Calculated properties

When the reaction SiCl4(g) → SiCl3* + Cl* (dissociative adsorption; the two halves go to neighbouring atoms of two dimers in one row) at whichever two nearby dimer atoms give the lowest path (bare Ge and bare Ge) on clean Ge(001)-2×1 (2.56 nm² cell) is calculated with transition-state theory on HSE06-D3(BJ)//r²SCAN+rVV10 (remark: r2SCAN+rVV10 missed its lab check on barriers; a lower path may exist), the log10 of the reaction rate per free site in s⁻¹ from the gas at 1 Torr and 300 °C is 2.7, the log10 of the reaction rate per free site in s⁻¹ from the gas at 1 Torr and 400 °C is 2.6, the log10 of the reaction rate per free site in s⁻¹ from the gas at 1 Torr and 500 °C is 2.5, the log10(k/s⁻¹) from the adsorbed state at 300 °C is 8.5, the log10(k/s⁻¹) from the adsorbed state at 400 °C is 9.0 and the log10(k/s⁻¹) from the adsorbed state at 500 °C is 9.4.

We ran transition-state theory with Eckart tunneling on ωB97M-V//ωB97X-D3(BJ) on the gas-phase oxidative addition RuCl2(CO)2 + CH3CH2I → Ru(C2H5)Cl2I(CO)2 (remark: this method missed its lab check on rates; may be far slower at low pressure; backside and radical paths weren't searched) and found that its log10 of the bimolecular rate constant in cm³/(molecule·s) at 100 °C (high-pressure limit) is -20.4, its log10 of the bimolecular rate constant in cm³/(molecule·s) at 200 °C (high-pressure limit) is -19.4, its log10 of the bimolecular rate constant in cm³/(molecule·s) at 300 °C (high-pressure limit) is -18.7 and its log10 of the bimolecular rate constant in cm³/(molecule·s) at 400 °C (high-pressure limit) is -18.2.

When aqueous-phase oxidation by peroxyacetic acid of the Si-Si bond in silicon modeled as a Si(OH)$_3$-SiH$_2$F cluster (3 further explicit waters, etchant at 1 mol/L, multistep oxidation) is calculated with LC-ωPBE-D3(BJ)/SMD//B3LYP-D4 (remark: this method missed its lab check), the G(reactant complex) − G(separated reactants) at 25 °C is 17.9 kJ mol⁻¹, the G$_{rel}$ (intermediate, scissile bond intact, 25 °C, zero at separated reactants) is 30.7 kJ mol⁻¹, the relative Gibbs energy of TS2 at 25 °C (forming Si–O, breaking Si–Si and O–O, separated reactants = 0) is 71.9 kJ mol⁻¹ and the G$_{rel}$ of the product complex (25 °C, reference: infinitely separated reactants) is -555.5 kJ mol⁻¹.

We ran PBEsol ΔSCF on r²SCAN+rVV10 geometries on an N atom (bonded to 2 H and C, and to Si of the surface; donating 2 H bonds to Cl) of intact adsorbed aniline on Si$_{0.5}$Ge$_{0.5}$(100)-(2×1) with the dangling bond of every dimer atom saturated by one Cl (coverage 0.82 per nm²) (remark: not checked against measurements; one random arrangement of the alloy) and found that its shift in nitrogen 1s binding energy from that of nitrogen bonded to 2 H and C in gaseous aniline is 0.75 eV.

When In on Hf's site next to Lu on Hf's site in monoclinic HfO2 (P21/c) (net spin 1 μB at charge -1 and 0 μB at charge -2, in a metastable form at charge -1) is calculated with HISS + one-dimensional multiphonon theory with HSE06 coupling (remark: one charge is never the lowest (negative U); the pair isn't bound at some charges; the host also self-traps holes; from an extrapolated curve; near or past the s-wave limit, so it only shows fast capture; such values missed their lab check badly, and real capture can be far faster), the direct multiphonon-emission cross section for valence-band hole capture at 300 K, q = -2 is 6.4e-12 cm².

We ran PBEsol on randomly placed As atoms on Cu sites in Cu (Fm-3m) (2.9 per 100 lattice sites) and found that its RMS atomic displacement from lattice sites is 0.04 angstrom and its max. principal strain vs. ideal crystal of equal volume, any cell, ±2 % points is 0.5 %.

We ran transition-state theory on r²SCAN+rVV10 with PBEsol's prefactor on one In adatom at the triangular-microfaceted B step of the Rh(111) surface (remark: this method missed its lab check on barriers; the slab's magnetism may be an artefact; only a scale, as the barrier is under 3 kT) and found that its single-path rate of terrace migration by hopping at 100 °C is 8.8e+10 s⁻¹, its single-path rate of terrace migration by hopping at 250 °C is 1.9e+11 s⁻¹ and its single-path rate of terrace migration by hopping at 400 °C is 2.9e+11 s⁻¹.

We ran HSE06 + one-dimensional multiphonon theory on silicon-site cobalt in 3C-silicon carbide (F$\bar{4}$3m) (net spin 3 μB at charge 0 and 4 μB at charge -1, in a metastable form at charge 0) (remark: the spin is unsure; other routes probably dominate; such values missed their lab check badly, and real capture can be far faster) and found that its electron-capture cross section of the 0 charge state at 300 K, direct multiphonon process is 3.1e-21 cm², its electron-capture cross section of the 0 charge state at 150 K, direct multiphonon process is 2.2e-21 cm², its electron-capture cross section of the 0 charge state at 450 K, direct multiphonon process is 6.7e-21 cm², its electron trapping coefficient at 300 K via direct multiphonon emission, trap charge state 0 prior to capture is 6.5e-14 cm³/s and its activation energy of the electron capture cross-section near 300 K, charge state 0 is 0.03 eV.

When the reaction O-Mg(C5H5)* + H2O2 → O-Mg(OOH)* + CpH (co-reactant's ligand exchange; following O-H* + MgCp2 → O-Mg(C5H5)* + CpH; the grafted Mg is bonded to one O and one OH of the surface) on α-cristobalite SiO$_2$(101) at a hydroxyl coverage of 4.9 nm⁻² (one OH per silanol Si) (1.63 nm² cell) is calculated with transition-state theory on RPBE//r²SCAN+rVV10 (remark: r2SCAN+rVV10 missed its lab check on barriers; a lower path may exist), the log10 of the reaction rate per free site (s⁻¹) from the gas phase at 1 Torr and 200 °C is 1.9, the log10 of the reaction rate per free site (s⁻¹) from the gas phase at 1 Torr and 300 °C is 1.9, the log10 of the reaction rate per free site (s⁻¹) from the gas phase at 1 Torr and 400 °C is 1.9, the log10(k/s⁻¹) from the adsorbed state at 100 °C is 11.3 and the log10(k/s⁻¹) from the adsorbed state at 200 °C is 11.6.

We ran detailed balance with unit sticking on RPBE//rev-vdW-DF2 on SiBr3I adsorbed on Si/Ti-terminated C54-TiSi2(131) (axes a < b < c) (remark: the same calculation in rev-vdW-DF2 missed its lab check on binding energies; an adsorbate has partly split; some starts fell apart, so it may be short-lived) and found that its log10(k$_d$/s⁻¹) for desorption at 200 °C is 6.5, its log10(k$_d$/s⁻¹) for desorption at 300 °C is 8.2 and its log10(k$_d$/s⁻¹) for desorption at 400 °C is 9.4.

When the reaction In-O + CH3OH → In-OCH3 + H-O of one molecule with one In-O bond in a-In$_2$O$_3$ (at one 2.05 Å bond picked as typical, with the attacked In bonded to 6 O, and the leaving O to 3 In at angles of 102° and 130° to the bond) is calculated with r²SCAN+rVV10 (remark: a learned potential made the glass; other bonds change too; the molecule falls apart with no barrier; the attacked bond doesn't fully break; includes a lasting rearrangement of the glass), the ZPE(products) − ZPE(free reactant molecule) − ZPE(empty glass) is 0.12 eV.

When Cl diffusion into the Al-terminated Al$_3$Ti(110) surface (1.4 Cl atoms/nm², from its most stable site on the surface to that 2.15 to 5 Å deep) is calculated with RPBE + harmonic transition-state theory on rescaled rev-vdW-DF2 geometries and vibrations (remark: not checked against measurements; the saddle leads to a state with a displaced host atom), the log10 k (k in s⁻¹) at 200 °C is -50.1, the log10 k (k in s⁻¹) at 300 °C is -39.4 and the log10 k (k in s⁻¹) at 400 °C is -31.8.

We ran optB88-vdW//rev-vdW-DF2 on the reaction Sc(acac)3* → Sc(CH3C(O)CHC(CH2)O)(acac)2* + H* on Al/Sc-terminated Al3Sc(111) precovered with 15.3 Al per nm² (2.03 nm² cell, acac: acetylacetonate) (remark: the same calculation in rev-vdW-DF2 missed its lab check on clean surfaces' barriers; the surface itself rearranges; the layer rearranges into a higher form than its reference, and a lower one may exist; it binds differently on the clean surface) and found that its E$_{TS}$(covered) − E$_{TS}$(clean), both relative to the gas phase is 1.01 eV.

We ran r²SCAN+rVV10//rev-vdW-DF2 on the reaction Ru(acac)2(CO)2* → Ru(CH3C(O)CC(CH3)O)(acac)(CO)2* + H* on Al-terminated RuAl(100) precovered with 2.5 CH3 per nm² (1.61 nm² cell, acac: acetylacetonate) (remark: the same calculation in rev-vdW-DF2 missed its lab check on clean surfaces' barriers; the barrier may be far too high, as the path may not begin at the reactant's lowest pose; any barrier to entering the layer is left out) and found that its E$_{TS}$ relative to the gas-phase reactant is -2.89 eV.

We ran r²SCAN ΔSCF on HSE06 geometries on an O atom (bonded to 1 Ga at 1.97 Å and 2 In at 2.10 to 2.11 Å; 2.4 Å from the defect's centre; 1.4 Å into the amorphous InGaZnO4 from the interface) at an O vacancy (charge +2; 2.2 Å into the amorphous InGaZnO4 from the interface) in a stack of a-SiO$_2$/a-InGaZnO$_4$ stack (remark: atoms' shifts narrowly missed their lab check; one small model of the interface; includes a wider rearrangement of the stack; an unsure alignment; the defect has rebonded away from its first site) and found that its O 1s XPS peak shift toward higher binding energy from the average position inside the amorphous InGaZnO$_4$ before the defect is introduced is 0.39 eV.

We ran DD-PBE0 on an O vacancy in amorphous In-Ge oxide (In:Ge = 5:1) (mean over sites, Fermi level at the conduction band minimum, against ½O2) (remark: a learned potential made the glass; not checked against measurements) and found that its E$_f$ (q = +2) is 2.98 eV.

When tin-site zinc in cassiterite (tin dioxide) (charge +2, spin 2, about C2v symmetry, nucleus: Sn with 6 O at 2.00 to 2.16 Å, 2.16 Å from the atom with the most spin, mean of 2 alike) is calculated with r²SCAN on HSE06 geometries (remark: a lower, rearranged state exists), the spin density integrated over the atom's Voronoi cell is -0.008 electrons.

When t-ZrO$_2$ (P42/nmc) with 3.12% N on the anion sites and 1.56% compensating O vacancies (per O site) (clamped to the polar phase's (111) plane at 0% biaxial strain, in its own lowest orientation, Zr32O61N2 cell) is calculated with HSE06 on r²SCAN+rVV10 geometries (remark: not checked against measurements), the HOMO energy relative to the polar Pca2_1 film, anion-aligned is 0.20 eV and the CBO with respect to the polar Pca21 film, aligned at the anions is 0.54 eV.

When the reactant complex of the gas-phase ligand exchange Ni(CH2CHCH2)Cp + Al(C2H5)3 → Ni(C2H5)Cp + Al(CH2CHCH2)(C2H5)2 (singlet) is calculated with PBE0-D3(BJ)//ωB97X-D3(BJ) (remark: not checked against measurements), the ΔH(298 K) relative to separated reactants is -33.6 kJ mol⁻¹.

When Si$_3$H$_8$_ad → SiH$_3$SiH$_2$_ad + SiH$_3$_ad on Co-precovered CoSi$_2$(111) (Si-term., 5.4 Co_ad/nm²) (1.12 nm² cell) is calculated with r²SCAN+rVV10//rev-vdW-DF2 (remark: not checked against measurements; may include the slab's own magnetism; a pose with a barely broken bond is lower; an adsorbed state may be short-lived; it may split as it lands), the ΔE of reaction with adsorbates at infinite separation is -2.71 eV.

When CH$_3$CH$_2$OH* dissociation to CH$_3$CH$_2$O* + H* on C$_2$H$_5$/Ru(0001) with 4.9 C$_2$H$_5$ species/nm² (1.02 nm² cell) is calculated with rev-vdW-DF2 (remark: the layer has a lower arrangement that the search missed; the layer rearranges into a lower form than its reference; the search may have missed a lower arrangement of the layer), the d(O–H) at the transition state for the bond being cleaved is 1.41 angstrom, the abs(ν$_{imag}$) at the TS, rigid slab is 975 cm-1, the net atomic Bader charges summed over the adsorbate in the transition state is -0.39 e and the ZPE difference between transition state and initial state is -0.21 eV.

We ran PBEsol (partly with r²SCAN force constants) + T-matrix and Boltzmann transport on indium-site gold in ZB indium arsenide (neutral, 2 unpaired electrons, 1e20 defects/cm³) (remark: the same calculation in r2SCAN missed its lab check; leaves out scattering by the defect's spin or reorientation; from a small supercell, whose images affect the defect strongly; the host's gap nearly or wholly closes in this functional) and found that its mean phonon-defect scattering rate τ⁻¹ at 0.5 THz from the force-constant perturbation V$_K$ alone is 1.2 ns⁻¹, its mean phonon-defect scattering rate τ⁻¹ at 1 THz from the force-constant perturbation V$_K$ alone is 51 ns⁻¹, its mean phonon-defect scattering rate τ⁻¹ at 1.5 THz from the force-constant perturbation V$_K$ alone is 62 ns⁻¹ and its mean phonon-defect scattering rate τ⁻¹ at 2 THz from the force-constant perturbation V$_K$ alone is 42 ns⁻¹.

When zinc-site cadmium in zincite (zinc oxide) (in its lowest form at each charge) is calculated with r²SCAN (remark: not checked against measurements), the Ω$_{rel}$ at q = 0 is 7.5 Å³, the slope of the defect formation energy versus biaxial strain in the (001) plane (tensile positive) for charge state 0 is -75 meV/% and the strain derivative of the defect formation energy under uniaxial tension along [100], charge state 0 is -20 meV/%.

We ran optB86b-vdW on r²SCAN geometries on migration of the magnesium interstitial in ZrN (zirconium nitride) (Fm$\bar{3}$m) (remark: not checked against measurements) and found that its migration barrier in all three dimensions is 1.82 eV and its solution energy at the highest saddle point, relative to bulk Mg is 10.23 eV.

We ran HSE06 on r²SCAN geometries on a Zn atom (bonded to 5 O; to 4 O without the defect; 3.23 Å from the defect) at an O vacancy (charge 0; the missing O was bonded to 1 In, 1 Ga and 1 Zn; nearest metals In at 1.3 Å, Ga at 1.7 Å, Zn at 3.2 Å, In at 3.4 Å and Zn at 3.5 Å) in amorphous In-Ga-Zn oxide (In:Ga:Zn = 1:2:1) (remark: such values missed their lab check; a learned potential made the glass; includes a lasting rearrangement of the glass) and found that its electric quadrupole interaction constant C_Q(⁶⁷Zn) is 25.8 MHz.

We ran HISS on a Si dangling bond (backed by two C and one O) near the interface of SiO2 on 3C-SiC(001) (0.7 Å into the 3C-SiC from interface 1, Fermi level at the VBM of 3C-SiC, against H2 molecules) (remark: one site in one model; not checked against measurements) and found that its formation energy of the defect in charge state +1 relative to the same site passivated by hydrogen is -0.09 eV, its formation energy of the defect in charge state 0 relative to the same site passivated by hydrogen is 1.61 eV and its formation energy of the defect in charge state -1 relative to the same site passivated by hydrogen is 4.98 eV.

We ran r²SCAN ΔSCF on r²SCAN+rVV10 geometries on an N atom (in C6H18N3Ti; bonded to 2 C and Ti, and to Y of the surface; one of 2 alike) of the adsorbed product of the step O-H* + Ti(NMe2)4 → O-Ti(NMe2)3* + HNMe2 on OH-terminated bixbyite Y$_2$O$_3$(111) with a bridging OH density of 3.1 nm⁻² (coverage 0.52 per nm²) (remark: its lab check passed, but had no case like this; the product may have lower forms) and found that its E$_B$(N 1s) (adsorbate-free surface E$_{vac}$ = 0, calibrated to one experimental line) is 402.26 eV.

We ran RPBE on TiRuP (P-62m) (remark: not checked against measurements; the lattice has imaginary phonons at 295 K in one or more functionals) and found that its square of the intraband plasma energy along the a axis is 3.23 eV² and its square of the intraband plasma energy along the c axis is 14.9 eV².

When cleavage on the (100) plane of TaP (I41md) (NbAs-type structure, a cut that shares one atomic plane's atoms between the two sides, with P outermost on one side and Ta and P on the other) is calculated with r²SCAN (remark: r2SCAN probably overstates the clean faces' magnetism), the unrelaxed separation energy at an opening displacement of 0.15 Å is 0.165 J m-2, the unrelaxed separation energy at an opening displacement of 0.3 Å is 0.576 J m-2, the unrelaxed separation energy at an opening displacement of 0.45 Å is 1.133 J m-2, the unrelaxed separation energy at an opening displacement of 0.6 Å is 1.757 J m-2, the unrelaxed separation energy at an opening displacement of 0.8 Å is 2.608 J m-2 and the unrelaxed separation energy at an opening displacement of 1.05 Å is 3.569 J m-2.

When one additional C atom incorporated in an amorphous Ta$_{50}$N$_{32}$O$_{18}$ matrix (in one cell, at the highest saddle of the easiest endless path, with nearby atoms N 1.46, Ta 2.15, Ta 2.17, Ta 2.26, Ta 2.27, Ta 2.60 Å away, without zero-point energy) is calculated with RPBE on rescaled r²SCAN geometries (remark: not checked against measurements; for H in metallic glasses such barriers are mostly above the measured ones; a learned potential made the glass), the permeation activation energy E$_{perm}$ per atom, with bulk diamond as carbon reference is 2.58 eV.

When N_i beneath the ferromagnetic Co(0001) surface (the most weakly bound atom of an adsorbed layer of 10.5 N atoms/nm² (5 per cell), with the others left on the surface, most stable site 2.15 to 4.3 Å deep) is calculated with rev-vdW-DF2, the vibrational wavenumber of N in the frozen host (lowest of its three modes) is 558 cm-1, the wavenumber ν̃ of the second highest of three localised nitrogen vibrations in a static lattice is 576 cm-1 and the highest of the three N normal-mode frequencies in a rigid host is 583 cm-1.

We ran HSE06 on r²SCAN+rVV10 geometries on a free-standing (101) film of 3 cation layers cut from tetragonal (P42/nmc) Hf0.5Zr0.5O2 (indexed on a 3.6 × 3.6 × 5.2 Å cell, Hf and Zr in alternate planes, with 4 H2O taken up on each face per 45 Å² cell) (remark: the same calculation in r2SCAN+rVV10 missed its lab check; the bare film is only metastable; it may have no barrier to the lower form; only metastable) and found that its mean H$_2$O uptake energy per molecule, relative to the adsorbate-free film (negative if downhill) is -0.958 eV.